{"formula": "intermediate in the aqueous oxidation of the Ge-H bond of Ge(SiH3)2(OH)-H (a cluster model of SiGe) by H2O2", "case": "3 further explicit waters, etchant at 1 mol/L, multistep oxidation; at this point: adduct", "xc": "B3LYP-D4/C-PCM", "distance between the central Ge and the leaving H [angstrom]": 1.542}
{"formula": "wurtzite BeO", "sg": "P63mc", "case": "Cu migration by the interstitial mechanism, path: the lowest for long-range travel within one plane, charge 0", "xc": "DFT-r2SCAN", "remark": "a rival form or path lies close; the supercell may bias an open shell's anisotropy; not checked against measurements", "dE_m/dε for in-plane biaxial strain, (001) plane (ε > 0 in tension) [meV/%]": 34, "min. dE_m/dε over orientations (uniaxial stress ∥ [100], tensile ε > 0) [meV/%]": 9, "largest (most positive) strain coefficient of the migration energy among orientations, under uniaxial tension along [100] [meV/%]": 14}
{"formula": "single Nb atom adsorbed on Rh(100)", "xc": "DFT-PBEsol", "remark": "the same calculation in r2SCAN+rVV10 missed its lab check on barriers; the adatom is metastable, as it's lower once it enters or rearranges the surface", "Ea for hopping along the fast-diffusion direction [eV]": 1.095, "activation energy for adatom exchange with a surface atom [eV]": 1.259}
{"formula": "amorphous In-Ga-O with In:Ga = 2:1", "case": "In atom (bonded to 6 O at 2.07 to 2.43 Å), defect-free, quenched sample 4", "xc": "r²SCAN with semicore states", "remark": "such values missed their lab check, which had only other elements; a learned potential made the glass", "¹¹⁵In nuclear quadrupole coupling constant (C_Q) [MHz]": 235}
{"formula": "amorphous Ga-Zn-O with Ga:Zn = 5:1", "case": "O atom (neighbours Ga at 1.85 Å (which has 4 O), Ga at 1.88 Å (4 O), Ga at 1.93 Å (4 O); 2.43 Å from the defect) at an O vacancy (charge +2; the missing O was bonded to 3 Ga; nearest metals Ga at 2.0 Å, Ga at 2.1 Å, Ga at 2.7 Å, Ga at 2.7 Å and Zn at 3.2 Å)", "xc": "LAK ΔSCF on r²SCAN geometries", "remark": "not checked against measurements; a learned potential made the glass; without the cell's charged background, about 0.2 eV higher per unit of positive charge", "EB(O 1s) − ⟨EB(O 1s, defect-free film)⟩ [eV]": 0.89}
{"formula": "SiO2-covered GaN(1-100)", "case": "Ga atom (bonded to 3 N at 1.85 to 1.88 Å; 2.4 Å from the defect's centre; 3.3 Å into the GaN from the interface) at an N vacancy (charge +3; 4.4 Å into the GaN from the interface) in a stack", "xc": "DFT-HSE06", "remark": "one small model of the interface", "net charge on Ga from ground-state IAO population analysis [e]": 0.88}
{"formula": "(001)-oriented polar orthorhombic ZrO2 (space group Pca2_1) between short-circuited (110)-oriented tungsten electrodes", "case": "8 cation planes thick, bcc W strained to fit the film, abrupt single-domain model, polarization counted from cubic fluorite, with 1 O added for each outermost cation at its top interface, at the bottom electrode", "xc": "TASK on r²SCAN+rVV10 geometries", "remark": "the same calculation in r2SCAN+rVV10 missed its lab check; includes any change in the interface's bonding", "change in the interfacial barrier EC − EF on ferroelectric switching (P away from minus toward the electrode) [eV]": -0.48}
{"formula": "gas-phase formation of SiH(CH3)3 and GeH3CH3 from Si(CH3)4 and GeH4 via ligand exchange", "xc": "ωB97X-D3(BJ)", "ΔS_rxn at 298 K and 1 bar [J/(mol K)]": 28.3, "zero-point energy correction to the reaction enthalpy [kJ mol⁻¹]": 3.6}
{"formula": "bare Cu(111)", "case": "surface Cu atom (bonded to 9 Cu, and to N of the adsorbate; 0.2 Å above the adsorbate-free surface's top heavy atom) beside intact adsorbed HNEtMe, coverage 1.14 per nm²", "xc": "PBEsol ΔSCF on r²SCAN+rVV10 geometries", "remark": "its lab check passed, but had no case like this", "EB(Cu 2p3/2) (EF = 0, calibrated to one experimental line) [eV]": 932.49, "Cu 2p3/2 CLS relative to the substrate component [eV]": -0.32}
{"formula": "amorphous phase of In-Ga-Zn-O with 2:1:3 cation stoichiometry", "case": "O atom (bonded to 3 In and 1 Zn at 2.17 to 2.27 Å), defect-free, quenched sample 4", "xc": "r²SCAN with semicore states", "remark": "such values missed their lab check; a learned potential made the glass", "¹⁷O C_Q [MHz]": -1.95}
{"formula": "Nb2N", "sg": "P-31m", "case": "vacancy-mediated lanthanum diffusion, on Nb's site, paired with a vacancy of Nb", "xc": "optB86b-vdW on r²SCAN geometries", "remark": "not checked against measurements", "solute–vacancy binding energy (positive = attractive) [eV]": 1.16}
{"formula": "β-Si3N4(0001) with 6.0 NH2 and 6.0 NH per nm²", "case": "reaction N-H* + W(NtBu)2(NMe2)2 → N-W(NtBu)(NHtBu)(NMe2)2* (addition across a double bond), 1.50 nm² cell", "xc": "transition-state theory on HSE06-D3(BJ)//r²SCAN+rVV10", "remark": "not checked against measurements", "log10(kf/s⁻¹) at 100 °C starting from the adsorbed pre-reaction complex": -12.1, "log10(kf/s⁻¹) at 200 °C starting from the adsorbed pre-reaction complex": -6.8, "log10(kf/s⁻¹) at 300 °C starting from the adsorbed pre-reaction complex": -3.4, "log10(kf/s⁻¹) at 400 °C starting from the adsorbed pre-reaction complex": -1.0}
{"formula": "low-cristobalite SiO2(101) (single-silanol coverage: 4.9 nm⁻²)", "case": "loss peak (mostly the O-H stretch of OH bonded to Si) in the infrared difference spectrum (after less before, reacting groups only, field normal to the surface, 20 cm-1 line width) of the step O-SiMe3* + MoO2Cl2 → O-MoO2Cl* + SiMe3Cl (earlier: SiMe3(NMe2) binds at O-H and loses NMe2 as HNMe2), 1.6 nm² cell", "xc": "r²SCAN+rVV10", "remark": "not checked against measurements; the product may have lower forms", "loss of infrared intensity per cell, expressed as that of a single line of equal height [km/mol]": 30}
{"formula": "amorphous In-Zn oxide (In:Zn = 1:1)", "case": "O atom (neighbours Zn at 1.95 Å (which has 4 O), In at 2.07 Å (5 O), In at 2.14 Å (6 O), In at 2.25 Å (5 O); 2.55 Å from the defect) at an O vacancy (charge 0; the missing O was bonded to 3 In and 1 Zn; nearest metals Zn at 1.6 Å, In at 2.0 Å, In at 2.0 Å, In at 2.9 Å and In at 3.1 Å), 1 eV broadening, energy scale calibrated to ZnO's measured peak", "xc": "r²SCAN with half a core hole", "remark": "such values missed their lab check; a learned potential made the glass", "O K-edge absorption threshold (taken at a cross-section of 0.25 Mb) [eV]": 531.35, "O K-edge XAS centroid (528–548 eV) [eV]": 538.87, "X-ray absorption peak energy Ep (O K edge, 1st of 4 peaks) [eV]": 534.8, "O K-edge XAS peak position (peak 2 of 4) [eV]": 537.2, "energy of the 3rd of 4 peaks in the O K-edge XAS spectrum [eV]": 542.3, "location of the 4th of 4 maxima in the O K-edge absorption cross-section [eV]": 546.8}
{"formula": "beta-Ga2O3", "case": "sulfur-for-oxygen substitution neighboring lithium in an interstitial position, charge +1, on the O site with 3 Ga at 1.84 to 1.94 Å, atom: S with 3 Ga at 2.17 to 2.29 Å and 1 O at 2.81 Å, part of the defect", "xc": "DFT-r2SCAN", "ground-state Bader charge of S [e]": -0.97}
{"formula": "a-In-Ga-Zn-O (In:Ga:Zn = 1:1:4) containing an H_i defect", "xc": "HSE06 (relaxed in HSE06)", "remark": "a learned potential made the glass; the activation energy is too high, to judge by measurements", "standard deviation across samples of the long-range diffusion barrier starting from the lowest-energy site, charge +1 [eV]": 0.11}
{"formula": "clean monoclinic HfO2(001)", "case": "ordered monolayer of the thiol C6HF5S (R-SH → RS* + H*, R = pentafluorophenyl, H* on a surface anion)", "xc": "BEEF-vdW on rev-vdW-DF2 geometries", "remark": "not checked against measurements; the surface may rebuild to a lower form; a small difference, which magnifies errors; at one density or more, includes a rearrangement of the surface; at one density or more, the reference surface relaxed to a lower form", "incremental reaction energy per added molecule (1.90 → 2.53 nm⁻², negative if exothermic) [eV]": -1.2}
{"formula": "amorphous In-Ga-Zn oxide (In:Ga:Zn = 3:2:1)", "case": "O atom (bonded to 3 In and 1 Zn at 2.11 to 2.15 Å), defect-free, quenched sample 4", "xc": "r²SCAN with semicore states", "remark": "such values missed their lab check; a learned potential made the glass", "¹⁷O C_Q [MHz]": 2.83}
{"formula": "amorphous As2Se3", "case": "reaction As-As + HCl → As-Cl + H-As of one molecule with one As-As bond, at one 2.53 Å bond picked for a low product, with the attacked As bonded to 2 Se and 1 As, and the leaving As to 1 Se and 2 As at angles of 85° and 95° to the bond", "xc": "r²SCAN+rVV10", "remark": "this method missed its lab check on reaction energies; a learned potential made the glass", "ΔrG at 25 °C and gas partial pressures of 1 bar each [eV]": 0.37, "ΔrG at 400 °C and gas partial pressures of 1 bar each [eV]": 0.92, "ΔrG at 900 °C and gas partial pressures of 1 bar each [eV]": 1.62}
{"formula": "the gas-phase dissociative ionization e⁻ + TiCpBr2 → TiBr2⁺ + Cp + 2 e⁻", "xc": "CCSD(T)//ωB97X-D3(BJ)", "remark": "not checked against measurements; some of this molecule's thresholds have a large triples correction", "thermodynamic threshold energy at 0 K [eV]": 12.28}
{"formula": "HfZrO4", "sg": "Pc", "case": "sulfur-for-oxygen substitution, polar orthorhombic phase, Hf and Zr in alternate (001) planes, charge +3, spin 1/2, on the O site with 2 Hf and 1 Zr at a mean 2.11 Å, about C1 symmetry, nucleus: Hf with 6 O at 1.97 to 2.31 Å and 1 S at 2.51 Å, 2.51 Å from the atom with the most spin", "xc": "DFT-HSE06", "remark": "this charge is never the stable one; the isotropic part lacks core polarization", "isotropic hyperfine coupling constant of ¹⁷⁷Hf [MHz]": 90.4, "¹⁷⁷Hf anisotropic hyperfine parameter b (A∥ = a + 2b) [MHz]": 13.8}
{"formula": "Si-Br bond cleavage in Si(SiH3)3-Br (cluster model of halogen-etched Si) by aqueous HF2⁻", "case": "3 further explicit waters, etchant at 1 mol/L, associative path", "xc": "ωB97M-V/C-PCM//B3LYP-D4", "remark": "this method missed its lab check; no saddle was found, so a constrained structure stands in for it", "Gibbs energy of activation Δ‡G for TS1 measured from the isolated reactants (formation of the Si-F bond, 25 °C) [kJ mol⁻¹]": 21.1, "relative free energy of TS2 at 25 °C (Si-Br cleavage, separated reactants taken as zero) [kJ mol⁻¹]": -31.4}
{"formula": "cubic InP", "sg": "F-43m", "case": "tin-for-indium substitution neighboring an indium-site vacancy, charge -2, atom: Sn with 4 P at 2.49 to 2.55 Å, part of the defect", "xc": "r²SCAN ΔSCF", "remark": "such values missed their lab check, which had only other elements; one k-point can split like atoms by about 0.3 eV", "Sn 3d BE shift referenced to the tin-on-indium defect with charge +1 [eV]": -0.88, "initial-state Sn 3d binding-energy shift with respect to the Sn_In defect with charge +1 [eV]": -0.88, "core-hole screening contribution to the Sn 3d binding-energy shift with respect to substitutional Sn_In with charge +1 [eV]": 0.00}
{"formula": "a-In-Ga-Zn-O (In:Ga:Zn = 1:4:1) containing an H_i defect", "case": "174-atom sample no. 8", "xc": "HISS + transition-state theory with r²SCAN prefactors", "remark": "a learned potential made the glass; the activation energy is too high, to judge by measurements", "log₁₀(D₀ / cm² s⁻¹) for charge state +1, 100–400 °C": -0.7}